When the (11-20) surface of Cr2AsSb (P-6m2) (3.8 Å film) is calculated with BLYP, the density of states within about 0.2 eV of the Fermi energy is 0.456 states/eV per atom, the spin polarisation in the vicinity of the Fermi level is 63.42 % and the maximum local spin moment is 3.151 μB. When a (001) slab of CuAl₅ (slab thickness ca. 13 Å, Miller indices {111} in the underlying cubic lattice, Pt substitution at the outermost Al positions) is calculated with r2SCAN (remark: doubtful), the density of states within about 0.2 eV of the Fermi energy is 0.259 states/eV per atom. We ran r2SCAN+rVV10 on a sheet of 1T-TiSe2 (P-3m1) (3 layers) and found that its density of states within about 0.2 eV of the Fermi energy is 0.230 states/eV per atom. When hexagonal GST124(101̄1) surface (R3̄m, rhombohedral) (t_film = 11.2 Å) is calculated with r2SCAN, the density of states within about 0.2 eV of the Fermi energy is 0.340 states/eV per atom.